Within DFT-r2SCAN, a titanium dopant on a scandium site (site 2 of 3) in Sc5PtAu4 (#123) (1 out of 20) is found to have a mean distance between the dopant and its 8 nearest neighbours of 2.808 Å and a relative change in mean atomic volume of -0.579 %.
A neutral native tin interstitial in Ag2SnTe3 (#9) (36-atom supercell) was studied in DFT-PBEsol, where its largest host-atom relaxation distance equals 2.108 Å.